Task: estimate the DFT-PBE result for a freestanding sheet of BiSbTe3 (in-plane εxx = εyy = +4.5%).
Answer: electron affinity χ 5.02 eV